Simulation summary

We ran B3LYP-D4/C-PCM with 12 explicit outer waters on [Pt(OH)3(H2O)3]⁺ dissolved in water (singlet with an octahedral ligand arrangement) and found that its average Pt–O(hydroxide) bond length is 1.984 Å, its ⟨r(Pt–OH2)⟩ is 2.064 Å, its average number of hydrogen bonds donated to outer-sphere water molecules is 8 and its mean number of hydrogen bonds donated to the solute by outer-shell water molecules is 5.